Calculated properties

* HfFeRhAl [F-43m], (110) surface, 10.8 Å film: r2SCAN (remark: doubtful: it includes the strain energy of another functional's geometry) surface formation energy 2.24 J m-2
* monoclinic PdAgS4 [P2/c, No. 13], (010) facet, thickness t = 7.7 Å: HISS electron work function 5.81 eV
* hexagonal V4NiGaC2 [P-6m2, No. 187], Ga-site Si, 1-in-4 replacement: TM (remark: doubtful: it includes the strain energy of another functional's geometry) substitution energy -0.09 eV
* monoclinic Pd2Au3CuSn6 [C2/m, No. 12], (110) facet, thickness t = 12.3 Å: vdW-DF-C09 calculated band gap E_g 0.00 eV